formula; space group; method; result
Gd1 Ni1 O3 Rb1; Cmcm; r²SCAN+U; "electron mass (along a) 3.0 m_e; electron mass (along c) 20 m_e; electron mass (along b) 23 m_e"
Ca3MnFe2O8; P21; r²SCAN+U; "electron mass (along b) 5.1 m_e; electron mass (at 3° from c) 6.2 m_e; electron mass (at 3° from the normal to the bc plane) 16 m_e"
B2 Co1 In1 O6; R-3; r²SCAN+U; "electron mass (in the ab plane) 6.6 m_e; electron mass (along c) 5.7 m_e"
Br4 Fe1 I3; Imm2; r²SCAN+U+rVV10; "electron mass (along b) 2.4 m_e; electron mass (along c) 6.3 m_e; electron mass (along a) 20 m_e"
Ag1 Li1 Np1 O5; C2/c; r2SCAN meta-GGA; "electron mass (at 5° from c) 1.6 m_e; electron mass (at 5° from the normal to the bc plane) 6.5 m_e; electron mass (along b) 29 m_e"
Cr1 Mg1 N4 Sr2; Pmmn; r2SCAN meta-GGA; "electron mass (along a) 0.89 m_e; electron mass (along b) 0.92 m_e; electron mass (along c) 4.5 m_e"
Bi6 Ca1 O20 P4; P-1; r2SCAN meta-GGA; "electron mass (at 11° from the normal to the ab plane) 0.74 m_e; electron mass (at 10° from [110]) 2.9 m_e; electron mass (at 12° from [1−10]) 13 m_e"
Br2 Pd1 S2 Se4; P-1; r²SCAN+rVV10; "electron mass (at 19° from [1−10]) 0.40 m_e; electron mass (at 9° from [01−1]) 2.5 m_e; electron mass (at 31° from a) 14 m_e"
K2CaEuSb2; P-4m2; r²SCAN+rVV10; "electron mass (in the ab plane) 0.83 m_e; electron mass (along c) 0.62 m_e"
C24H24N2O2; P-1; r²SCAN+rVV10; "electron mass (along a) 2.3 m_e; electron mass (at 11° from [01−1]) 30 m_e"
La1 N3 Zn3; P63/mmc; r2SCAN meta-GGA; "electron mass (in the ab plane) 0.18 m_e; electron mass (along c) 0.25 m_e"
thallic fluoride; Pnma; r2SCAN meta-GGA; "electron mass (along b) 0.32 m_e; electron mass (along a) 0.32 m_e; electron mass (along c) 0.33 m_e"
AcBiOSe2; P4/nmm; r²SCAN+rVV10; "electron mass (in the ab plane) 0.12 m_e; electron mass (along c) 14 m_e"
F1 La1 Te1; P4/nmm; r2SCAN meta-GGA; "electron mass (in the ab plane) 0.36 m_e; electron mass (along c) 1.3 m_e"
Ba1 F2 O5 Te1 W1; P21/c; r2SCAN meta-GGA; "electron mass (along c) 2.1 m_e; electron mass (along b) 4.2 m_e; electron mass (normal to the bc plane) 21 m_e"
F6 In1 Na1 Pd1; P-31c; r2SCAN meta-GGA; electron mass (in the ab plane) 26 m_e
indium(III) borate; Pnma; r2SCAN meta-GGA; "electron mass (along b) 0.39 m_e; electron mass (along c) 0.43 m_e; electron mass (along a) 0.54 m_e"
Ba2I3Br; C2/m; r²SCAN+rVV10; "electron mass (along b) 0.95 m_e; electron mass (at 2° from c) 1.1 m_e; electron mass (at 2° from the normal to the bc plane) 2.6 m_e"
sodium orthogermanate; P-1; r2SCAN meta-GGA; "electron mass (at 27° from [11−1]) 0.44 m_e; electron mass (across that direction) 0.43 m_e"
Br2 K1 O4 Sb3; Amm2; r2SCAN meta-GGA; "electron mass (along a) 0.42 m_e; electron mass (along b) 0.43 m_e; electron mass (along c) 5.6 m_e"
Ce1 O4 Pa1; R-3m; r2SCAN meta-GGA; electron mass (in the ab plane) 3.3 m_e
Cd3 Mg2 S4 Te1; I-4m2; r²SCAN+rVV10; "electron mass (in the ab plane) 0.20 m_e; electron mass (along c) 0.20 m_e"
KNO3 phase IV; Pnma; r2SCAN meta-GGA; "electron mass (along b) 2.8 m_e; electron mass (along a) 14 m_e; electron mass (along c) 15 m_e"
calcium copper arsenate hydroxide; P212121; r2SCAN meta-GGA; "electron mass (along c) 4.9 m_e; electron mass (along b) 7.5 m_e; electron mass (along a) 7.8 m_e"